Simulation summary

| compound | symmetry | method | formation energy [eV per atom] |
|---|---|---|---|
| Cs2MgPbSeS3 | Cm, no. 8 | HSE06 | -0.97 |